Calculated properties

r²SCAN gives RbKAl2Ta2O6F6 (Imm2) a formation energy of -3.4 eV per atom.
r²SCAN+rVV10 gives tetragonal CdMnTe2 (P-4m2) a formation energy of -0.5 eV per atom.
r²SCAN+rVV10 predicts that cubic AsRhSe (P213) has a formation energy of -0.7 eV per atom.
r²SCAN predicts that NaYC (I4/mmm) has a formation energy of 0.2 eV per atom.
HSEsol gives cubic OSn16Te15 (Im-3m) a formation energy of -0.2 eV per atom.
r²SCAN gives rhombohedral SbSn4Te2 (R-3m) a formation energy of -0.1 eV per atom.
r²SCAN predicts that monoclinic CaHg2O2 (C2/m) has a formation energy of -1.5 eV per atom.
HSEsol gives triclinic Cd6HMg6P23Sn12 (P1) a formation energy of -0.2 eV per atom.
r²SCAN gives W3Al (P4/mmm) a formation energy of 0.1 eV per atom.
GGA-PBEsol gives Pd2RhTe2Se (Pnma) a formation energy of -0.3 eV per atom.
r²SCAN gives Sc3B5Sb (Cmcm) a formation energy of -0.8 eV per atom.
HSE gives orthorhombic AgBi5O18Ta4 (Pmc21) a formation energy of -2.0 eV per atom.
r²SCAN+rVV10 predicts that monoclinic Ge3Li6Pd4Pt4Rh4Si3 (C2/m) has a formation energy of -0.7 eV per atom.
r²SCAN gives 1T-CCl2Sc2 a formation energy of -1.8 eV per atom.
r²SCAN+rVV10 predicts that monoclinic tin diselenide (C2/m) has a formation energy of -0.4 eV per atom. When SnSe2 (P-3m1) is measured, the formation enthalpy is -125 kJ/mol (298 K).
r²SCAN gives cubic GeSi7 (P-43m) a formation energy of 0.0 eV per atom.
r²SCAN+rVV10 gives tetragonal BeCuInMgTe4 (I-4) a formation energy of -0.5 eV per atom.
r²SCAN gives La3CuSnSe3 (Cc) a formation energy of -1.6 eV per atom.
r²SCAN predicts that Zr4BN (Imma) has a formation energy of -0.9 eV per atom.
r²SCAN gives rhombohedral LaMg2Ni9 (R-3m) a formation energy of -0.2 eV per atom.
r²SCAN predicts that triclinic AlDyGaO6Y (P-1) has a formation energy of -3.3 eV per atom.
BEEF-vdW gives pyrochlore Bi2O7Sr2 a formation energy of -1.7 eV per atom.
r²SCAN gives rhombohedral AgC32Co8Li7O32 (R3m) a formation energy of -0.8 eV per atom.
r²SCAN gives orthorhombic FeMnSi (Pnma) a formation energy of -0.4 eV per atom.